DFT results

- MgAgAu (#63): r2SCAN real relative permittivity (n² − k²) at 633 nm -19, imaginary permittivity ε″ at 633 nm 9.8
- C13H10ClNO2 (P1): r2SCAN+rVV10 E_f -0.16 eV/atom
- Cs2PuO2(OH)2 (P-1): r2SCAN magnetisation μ_0M 0.29 T
- La6AgIn (#139): r2SCAN width of the energy range where the principal components of Re ε differ in sign 0.00 eV, mean imaginary dielectric constant ε₂ due to interband transitions at wavelengths of 800 to 2500 nm 56
- AuSb(PO4)2 (#12): r2SCAN b-axis electron effective mass 0.48 m₀, electron mass 2° off the [101] direction 0.52 m₀, effective mass of electrons in the [10−1] direction 2.0 m₀
- yttrium(III) selenide (#15): r2SCAN+rVV10 C11 68.8 GPa, C12 27.1 GPa, C13 29.0 GPa, C22 97.8 GPa, C23 40.8 GPa, C33 98.2 GPa
- Rb2NiPd3F12 (#5): r2SCAN+U shifted to the HSE06 gap n(589 nm, E ⊥ ab) 1.78, refractive index at 589 nm for light polarized along a 1.85, index of refraction for b-polarized light (589 nm) 2.09
- Sr3La(CN2)2F5 (Cm): r2SCAN calculated band gap 4.28 eV